formula; case; theory; remark; isotropic ²⁹Si hyperfine parameter A_iso [MHz]; axial component b of the ²⁹Si hyperfine tensor (A∥ = a + 2b) [MHz]
c-elemental silicon; Cu_i-Zn_Si associate, charge +1, spin 1, about C3v symmetry, nucleus: Si with 3 Si at 2.35 Å, 1 Zn at 2.55 Å and 1 Cu at 2.58 Å, with the most spin, mean of 3 alike; PBEsol on HSE06 geometries; "the ground state is unsure; probably depends on the cell's size; the isotropic part lacks core polarization"; -18.6; -8.10